{"formula": "TiTaNb2", "sg": "Pmmm", "xc": "PBEsol", "formation energy [eV per atom]": 0.03}
{"formula": "NbMnCoTl", "sg": "F-43m", "xc": "SevenNet-l3i5 (machine-learned potential)", "remark": "not the ground state", "average volume per atom [Å^3/atom]": 15.1}